First-principles data

PBE+D3 gives In2SeS (P-6m2) (+1.6% biaxial strain in the (0001) plane) (remark: doubtful: the gap is so narrow that the bands may be crossed or inverted) a calculated band gap of 0.10 eV.
LDA gives WAs2O7 (P21/c) a hole mass (harmonic mean over directions) of 2.013 m_e.
MACE-MPA-0 (machine-learned potential) gives Ca2Ir2O5 (P4/mmm) a lowest optical phonon at the zone centre (negative if imaginary) of -260.1 cm⁻¹.
rSCAN predicts that CuCd4As3 (P-6m2) (remark: doubtful: it includes the strain energy of another functional's geometry) has a formation energy of 0.10 eV per atom.
LDA gives Zr5Nb3 (Pm) a formation energy of 0.16 eV per atom.
PBE+D3(BJ) predicts that SnCdO2 (P21/m) (on the lattice of SnZnO2) has a mean distance to the nearest neighbour of 2.082 Å and a mean distance from the Cd site to its 4 nearest neighbours of 2.244 Å.
PBEsol predicts that TiRuWN3 (Pm) has a formation energy of -0.62 eV per atom.
PBE predicts that Cu2TlSe2 (I4/mmm) (-1.2% biaxial strain in the (100) plane) has a volume of 21.6 Å³ per atom.